Simulation summary

Crystal, Symmetry, Case, Method, Remark, Result
wurtzite GaN co-doped with Mg (16.7% of cation sites) and Ge (16.7% of cation sites), -, "fully relaxed, single Ga32Mg8Ge8N48 SQS", HSE06 on r2SCAN+rVV10 geometries, this method missed its lab check, computed band gap (counting any defect levels) 2.52 eV
a-In–Ga–Zn–O with cation ratio In:Ga:Zn = 1:3:2, -, "Ga atom (bonded to 4 O; to 5 O without the defect; 2.25 Å from the defect) at an O vacancy (charge 0; the missing O was bonded to 1 In, 2 Ga and 1 Zn; nearest metals In at 1.6 Å, Ga at 2.0 Å, Zn at 2.1 Å, Ga at 2.2 Å and Zn at 3.6 Å)", HSE06 on r2SCAN geometries, such values missed their lab check; a learned potential made the glass, nuclear quadrupole coupling constant C_Q of ⁷¹Ga 23.4 MHz
cubic GaAs, -, "As(Ga)-Be(Ga) associate, charge 0, spin 1/2, about Cs symmetry, nucleus: Ga with 4 As at 2.45 to 2.46 Å, 10.14 Å from the atom with the most spin", HSE, the isotropic part lacks core polarization, Fermi contact term for ⁶⁹Ga 60.8 MHz; axial hyperfine coupling constant b of ⁶⁹Ga (with A∥ = a + 2b) 1.94 MHz
an O vacancy with added S near the interface of amorphous Al2O3 on amorphous InGaZnO4, -, 0.2 Å into the amorphous InGaZnO4 from interface 1, HISS, one site in one model; a metastable level in HSE06; its depth differs with its charge; the same calculation in HSE06 missed its lab check, (+3/+2) charge transition level above the a-InGaZnO4 VBM 1.75 eV
monoclinic ZrO2, -, "C(O)-Ga(Zr) associate, charge +3, at a 3-fold site of O, C1 symmetry, local vibrational mode: the 2nd highest of 3", PBEsol at r2SCAN's lattice, "its lab check passed, but had no case like this", harmonic frequency 1399 1/cm
B4 ZnO, -, "Ag(Zn)-Mg(Zn) associate, charge 0, spin 1/2, about C1 symmetry, nucleus: O with 3 Zn at 1.95 to 1.96 Å and 1 Ag at 2.23 Å, 2.23 Å from the atom with the most spin", HSE, -, isotropic ¹⁷O HFCC -29.9 MHz; ¹⁷O anisotropic HFCC A_aniso (A∥ = A_iso + 2A_aniso) -22.1 MHz; nuclear quadrupole coupling constant of ¹⁷O -1.80 MHz; asymmetry parameter of the electric-field-gradient (EFG) tensor 0.45; net spin within the atom's Voronoi cell 0.129 electrons; integrated s spin density inside the atomic PAW sphere 0.005 electrons
A-type La2O3, -, "Y(La) defect, charge +1, spin 1/2, about C1 symmetry, nucleus: La with 7 O at 2.30 to 2.85 Å, 2.85 Å from the atom with the most spin", PBEsol on HSE06 geometries, -, net spin within the atom's Voronoi cell 0.001 electrons
"4H-SiC:Ti (P63mc, [Ti] = 3.0×10²¹ cm⁻³, 6.25% of C sites)", -, "neutral dopant in a periodic supercell, quasi-cubic site with 4 Si neighbors, undoped r2SCAN lattice parameters, Cs site symmetry, without SOC", LAK on r2SCAN geometries, not checked against measurements, computed forbidden energy gap of the dopant-free host 3.008 eV
gaseous NbO2Br, -, name: bromodioxoniobium, binary-encounter-Bethe (BEB) theory on G0W0 levels//ωB97X-D3(BJ), not checked against measurements, 12 eV total electron ionisation (EI) cross-section 0.262 Å²; 15 eV total electron ionisation (EI) cross-section 1.82 Å²; 20 eV total electron ionisation (EI) cross-section 4.56 Å²; 30 eV total electron ionisation (EI) cross-section 8.03 Å²; 50 eV total electron ionisation (EI) cross-section 10.9 Å²; 70 eV total electron ionisation (EI) cross-section 11.6 Å²
atomic chlorine adsorbed on the Si–Ti-terminated (0001) surface of Ti5Si3, -, "Cl at its most stable site, 2.1 atoms/nm²", rev-vdW-DF2, -, z(Cl) − z(top atoms of clean surface) 1.55 Å; shortest Cl–Ti distance 2.51 Å; net Bader charge of Cl -0.72 e
H3PO4 attack on a Ge(OH)3-OSiH3 cluster representing oxidized SiGe with Ge–O bond rupture in aqueous medium, -, "extra explicit waters: 4, etchant: 1 M, mechanism: associative", ωB97M-V/SMD//B3LYP-D4, this method missed its lab check, product complex (PC) electronic energy relative to infinitely separated reactants -47.1 kJ mol⁻¹
W-site-doped 2H-WS2 (P63/mmc) with an atomic ratio Ti/(W + Ti) of 4.17% (7.7×10²⁰ cm⁻³), -, "layered bulk, neutral dopants in a periodic supercell, undoped r2SCAN+rVV10 lattice parameters, without SOC", HSE06 on r2SCAN+rVV10 geometries, not checked against measurements; the valence band edge is ill-defined, computed VBM-referenced mean energy of the in-gap impurity band (IB) 0.06 eV; computed offset from the valence band maximum to the bottom of the in-gap dopant band -0.02 eV; computed in-gap impurity band maximum above the valence band edge 0.30 eV; in-gap impurity band filling 0.0 %; Ti-projected weight of the in-gap impurity band 15 %; total projected weight of the in-gap impurity states on Ti's neighbors 12 %
monoclinic HfO2, "P2_1/c, no. 14", "Ti(Hf)-Y(Hf) associate, lowest-energy configuration for each charge state", HSE, the pair may not be bound; not checked against measurements, "relaxation volume at charge -3, Fermi level at the top of the valence band 11.6 Å^3; relaxation volume ΔV_rel of the -3 charge state, Fermi energy at the conduction band edge 11.4 Å^3"
Si dangling bond (backed by two Si and one O) with added O near the interface of Al2O3 on Si(001), -, "d = 0.6 Å into Si, interface 2: lower Si(001)/Al2O3", r²SCAN, "one site in one model; the site was built around H, so may be tight; a lower structure may be missing; the passivant also bonds to other atoms; not checked against measurements", "detachment energy of oxygen as a free atom, with the charge state staying at -1 7.76 eV; energy required to remove O as a free atom with EF at the top of the Si valence band 7.47 eV; binding energy Eb with respect to a free O atom (EF at Si mid-gap, Eb > 0 if bound) 7.76 eV; Eb vs. free O atom (EF = EC of Si, positive if bound) 7.76 eV"
diamond (C), -, "N(C)-Sn(C) associate, charge 0, spin 1/2, about Cs symmetry, nucleus: C with 4 C at 1.53 to 1.55 Å, 2.35 Å from the atom with the most spin", HSE, -, ¹³C hyperfine tensor eigenvalue with the smallest absolute value 12.7 MHz; principal ¹³C hyperfine coupling constant of intermediate magnitude 13.4 MHz; principal ¹³C hyperfine coupling constant of largest magnitude 17.5 MHz; core polarisation term of the ¹³C isotropic HFCC -0.81 MHz
decomposition of surface-bound NH3 to surface-bound NH2 and H on Mo(321) with 14.4 coadsorbed NH per nm², -, A = 1.11 nm², rev-vdW-DF2, not checked against measurements; the search may have missed a lower arrangement of the layer, "energy change of the surface reaction, each species adsorbed on its own -1.39 eV"